an adlayer of NH2 on Si-terminated MnP-type RhSi(011) (axes b < a < c), 1.58 nm² cell
functional: r2SCAN+rVV10//rev-vdW-DF2
remark: not checked against measurements; lies above a mixture of thinner and denser layers in rev-vdW-DF2
mean formation energy per adsorbate (6.3 per nm², against NH3(g) and H2(g)): -0.70 eV